zirconium tin sulfide ZrSnS4 (space group #74); PBEsol; volume per atom: 23 Å³/atom
aluminum gallium zinc oxide AlGaZnO4 (space group #74); PBEsol; volume per atom: 10 Å³/atom
GeSc2Se2Te2 (space group #44); PBE; volume per atom: 27 Å³/atom
Cd4MgZnSe2Te4 (space group #156); PET-OMAD-S (machine-learned potential); volume per atom: 31 Å³/atom